DFT results

gas-phase ion-pair formation e⁻ + Y(SMe)3 → Y(SMe)2⁺ + SMe⁻ + e⁻ | B2GP-PLYP-D3(BJ)//ωB97X-D3(BJ) (remark: not checked against measurements) | thermochemical threshold at 0 K: 7.93 eV